First-principles data

transition-state theory with Eckart tunneling on PBE0-D3(BJ)//ωB97X-D3(BJ) predicts that the gas-phase protolysis Ir(OH)2F4 + H2O → Ir(OH)3F3 + HF (remark: the same calculation in ωB97M-V missed its lab check on rates; strong spin-orbit coupling is left out) has a common logarithm of the high-pressure limiting rate coefficient in cm³ molecule⁻¹ s⁻¹ at 100 °C of -35.2, a common logarithm of the high-pressure limiting rate coefficient in cm³ molecule⁻¹ s⁻¹ at 200 °C of -30.4, a common logarithm of the high-pressure limiting rate coefficient in cm³ molecule⁻¹ s⁻¹ at 300 °C of -27.3 and a common logarithm of the high-pressure limiting rate coefficient in cm³ molecule⁻¹ s⁻¹ at 400 °C of -25.1.

transition-state theory with Eckart tunneling on r2SCAN-D4//ωB97X-D3(BJ) gives the reaction of NbClF4 with HCl to form NbCl2F3 and HF in the gas phase (remark: the same calculation in ωB97M-V missed its lab check on rates) a common logarithm of the high-pressure limiting rate coefficient in cm³ molecule⁻¹ s⁻¹ at 100 °C of -16.1, a common logarithm of the high-pressure limiting rate coefficient in cm³ molecule⁻¹ s⁻¹ at 200 °C of -15.5, a common logarithm of the high-pressure limiting rate coefficient in cm³ molecule⁻¹ s⁻¹ at 300 °C of -15.1 and a common logarithm of the high-pressure limiting rate coefficient in cm³ molecule⁻¹ s⁻¹ at 400 °C of -14.8.

transition-state theory with Eckart tunneling on PBE0-D3(BJ)//ωB97X-D3(BJ) predicts that the homogeneous gas reaction in which SiH2(CH3)2 and AlH3 swap ligands to yield SiH3CH3 and AlH2(CH3) (remark: not checked against measurements) has a common logarithm of the high-pressure limiting rate coefficient in cm³ molecule⁻¹ s⁻¹ at 100 °C of -23.7, a common logarithm of the high-pressure limiting rate coefficient in cm³ molecule⁻¹ s⁻¹ at 200 °C of -21.5, a common logarithm of the high-pressure limiting rate coefficient in cm³ molecule⁻¹ s⁻¹ at 300 °C of -20.1 and a common logarithm of the high-pressure limiting rate coefficient in cm³ molecule⁻¹ s⁻¹ at 400 °C of -19.1.

transition-state theory with Eckart tunneling on r2SCAN-D4//ωB97X-D3(BJ) predicts that the homogeneous gas reaction in which WOF4 and SiCl(CH3)3 swap ligands to yield WOClF3 and SiF(CH3)3 (remark: not checked against measurements) has a common logarithm of the high-pressure limiting rate coefficient in cm³ molecule⁻¹ s⁻¹ at 100 °C of -23.9, a common logarithm of the high-pressure limiting rate coefficient in cm³ molecule⁻¹ s⁻¹ at 200 °C of -22.0, a common logarithm of the high-pressure limiting rate coefficient in cm³ molecule⁻¹ s⁻¹ at 300 °C of -20.8 and a common logarithm of the high-pressure limiting rate coefficient in cm³ molecule⁻¹ s⁻¹ at 400 °C of -20.0.

transition-state theory with Eckart tunneling on CCSD(T)//ωB97X-D3(BJ) (ωB97X-V for some structures) predicts that the gas-phase ligand exchange WHCl4 + SiH4 → WH2Cl3 + SiH3Cl (remark: not checked against measurements; strong spin-orbit coupling is left out; its basis overbinds saddles with such heavy atoms, so the barrier is probably too low) has a common logarithm of the high-pressure limiting rate coefficient in cm³ molecule⁻¹ s⁻¹ at 100 °C of -20.1, a common logarithm of the high-pressure limiting rate coefficient in cm³ molecule⁻¹ s⁻¹ at 200 °C of -18.7, a common logarithm of the high-pressure limiting rate coefficient in cm³ molecule⁻¹ s⁻¹ at 300 °C of -17.8 and a common logarithm of the high-pressure limiting rate coefficient in cm³ molecule⁻¹ s⁻¹ at 400 °C of -17.1.

transition-state theory with Eckart tunneling on ωB97M-V//ωB97X-D3(BJ) predicts that the gas-phase abstraction Mo((CH3)3CN)2(N(CH3)2)2 + CH3 → Mo((CH3)3CN)2(CH3NCH2)(N(CH3)2) + CH4 (remark: not checked against measurements) has a common logarithm of the high-pressure limiting rate coefficient in cm³ molecule⁻¹ s⁻¹ at 100 °C of -17.8, a common logarithm of the high-pressure limiting rate coefficient in cm³ molecule⁻¹ s⁻¹ at 200 °C of -17.0, a common logarithm of the high-pressure limiting rate coefficient in cm³ molecule⁻¹ s⁻¹ at 300 °C of -16.4 and a common logarithm of the high-pressure limiting rate coefficient in cm³ molecule⁻¹ s⁻¹ at 400 °C of -16.0.

transition-state theory with Eckart tunneling on ωB97M-V//ωB97X-D3(BJ) predicts that the protolytic ligand substitution of RuF5(g) with (CH3)3CNH2(g) that produces Ru((CH3)3CNH)F4(g) and releases HF(g) (remark: this method missed its lab check on rates; in ωB97M-V at 300 °C it's limited by collisions, so only an upper bound; needs a change of spin, so may be far slower; overstated, as the saddle lies below the reactants) has a log₁₀ k∞(100 °C) on the quartet PES (k∞ in cm³ molecule⁻¹ s⁻¹) of -9.5, a log₁₀ k∞(200 °C) on the quartet PES (k∞ in cm³ molecule⁻¹ s⁻¹) of -9.5, a log₁₀ k∞(300 °C) on the quartet PES (k∞ in cm³ molecule⁻¹ s⁻¹) of -9.4 and a log₁₀ k∞(400 °C) on the quartet PES (k∞ in cm³ molecule⁻¹ s⁻¹) of -9.4.

transition-state theory with Eckart tunneling on PBE0-D3(BJ)//ωB97X-D3(BJ) gives the gas-phase protolysis Rh(C2H4)2Cp + CH3C(O)OH → Rh(CH3C(O)O)(C2H4)2 + CpH (remark: the same calculation in ωB97M-V missed its lab check on rates; part of the path wasn't followed, so the barrier may be higher) a common logarithm of the high-pressure limiting rate coefficient in cm³ molecule⁻¹ s⁻¹ at 100 °C of -29.7, a common logarithm of the high-pressure limiting rate coefficient in cm³ molecule⁻¹ s⁻¹ at 200 °C of -26.8, a common logarithm of the high-pressure limiting rate coefficient in cm³ molecule⁻¹ s⁻¹ at 300 °C of -24.8 and a common logarithm of the high-pressure limiting rate coefficient in cm³ molecule⁻¹ s⁻¹ at 400 °C of -23.4.